{"formula": "fluorinated α-Al2O3(0001), with 5.1 terminal F and 5.1 bridging F per nm²", "case": "etch step *AlF2 + *O + HF(g) + H2O(g) → *AlF2-F + *O-H + H2O(g) (HF splitting its H-F bond over AlF2 and O, with H2O as the proton's relay), 1.37 nm² cell", "xc": "r²SCAN+rVV10", "remark": "not checked against measurements; a better way to the gas may need less; other bonds change too; the product isn't quite the equation's", "desorption energy E_des of the volatile product [eV]": 1.22}
{"formula": "α-cristobalite SiO2(101) with 4.9 single silanols per nm²", "case": "reaction O-AlEt2* + H2O2 → O-AlEt(OOH)* + C2H6 (co-reactant's ligand exchange; following O-H* + AlEt3 → O-AlEt2* + C2H6; the grafted Al is bonded to one O and one OH of the surface), 1.63 nm² cell", "xc": "HSE06-D3(BJ)//r²SCAN+rVV10 with a ωB97M-V cluster correction", "remark": "not checked against measurements; includes a rearrangement after desorption", "E_des of the gas-phase product [eV]": -0.07}